DFT results

[DFT-PBEsol] SnTe3 (No. 123), point defect As_Sn, substitution level 1/8: substitution energy = 1.0 eV
[r2SCAN+D3(BJ)-ATM] SrIn2SnO6 (No. 146), point defect Rb_Sr, substitution level 1/4 (remark: doubtful: it includes the strain energy of another functional's geometry): substitution energy = 5.7 eV
[DFT-HSE06] GaAlNP (No. 26), point defect C_N, substitution level 1/8 (remark: doubtful: it includes the strain energy of another functional's geometry): substitution energy = 2.9 eV
[DFT-PBEsol] K2MgC2O6 (No. 166), point defect Na_Mg, substitution level 1/4: substitution energy = 3.2 eV
[DFT-HSE06] anti-ReO3 Cu3N, point defect Ga_Cu, substitution level 1/24 (remark: doubtful: it includes the strain energy of another functional's geometry): substitution energy = 1.4 eV
[DFT-r2SCAN] Ru6CoAg (No. 123), point defect Au_Co, substitution level 1/4: substitution energy = 1.0 eV
[DFT-r2SCAN] MgSiO3 ilmenite, point defect Pd_Mg, substitution level 1/8: substitution energy = 6.6 eV
[DFT-HSE06] H6AsNO4 (No. 122), point defect P_N, substitution level 1/4 (remark: doubtful: it includes the strain energy of another functional's geometry): substitution energy = 3.1 eV
[DFT-r2SCAN] ordered LaTe0.75S0.25 (No. 166), point defect Y_La (next to 6 Te), substitution level 1/16: substitution energy = 0.6 eV
[SevenNet-0+D3(BJ) (machine-learned potential)] rhombohedral Bi2Se3 (R-3m), Gd substituting for Bi, 1 in 14: substitution energy = -3.6 eV
[DFT-PBEsol] LaRu4B4 (P42/n), Ca substituting for La, 1 in 4: substitution energy = 1.1 eV
[SevenNet-l3i5 (machine-learned potential)] Ca3Au8Si3 (No. 2), point defect Pd_Au (site 4 of 4), substitution level 1/16: substitution energy = -0.6 eV
[PET-OMat-S (machine-learned potential)] ordered Sn0.4Ge0.6 (No. 5), point defect Si_Sn (next to 2 Ge and 2 Sn), substitution level 1/12: substitution energy = 0.2 eV
[DFT-r2SCAN] NiAs-type AlAs (No. 194), point defect Ni_Al, substitution level 1/18: substitution energy = 0.8 eV
[DFT-r2SCAN] SrAuP (No. 198), point defect K_Sr, substitution level 1/8: substitution energy = 1.7 eV
[r2SCAN+SOC] TiSn3S6Se2 (No. 5), point defect Te_Se, substitution level 1/4 (remark: doubtful: it includes the strain energy of another functional's geometry): substitution energy = 0.6 eV
[SevenNet-l3i5 (machine-learned potential)] AlNbCN (P3m1), O substituting for C, 1 in 9: substitution energy = -3.7 eV
[DFT-r2SCAN] Cu2ZnO4 (No. 160), point defect Ga_Zn (6-fold site), substitution level 1/4: substitution energy = -2.2 eV
[r2SCAN+rVV10] ZnGa2O4 (No. 74), point defect Mg_Zn, substitution level 1/4: substitution energy = -3.0 eV
[DFT (LDA)] Cr2AlC MAX phase (No. 194), point defect Ta_Cr, substitution level 1/16 (remark: doubtful: it includes the strain energy of another functional's geometry): substitution energy = 0.6 eV
[DFT-r2SCAN] HgZnSeTe (P-4m2), Cu substituting for Zn (next to 4 Te), 1 in 8: substitution energy = 1.0 eV
[PET-OMat-S+D3(BJ) (machine-learned potential)] ordered SnS1.2Se0.8 (No. 8), point defect Ga_Sn (next to 6 S), substitution level 1/10: substitution energy = 0.4 eV
[DFT-r2SCAN] Hf2Zr2S5Te3, Cl substituting for S (site 3 of 5) in a sheet, 1 in 15: substitution energy = -0.3 eV
[DFT-HSE06] Ti2MoSi2 (No. 127), point defect W_Mo, substitution level 1/6: substitution energy = 0.3 eV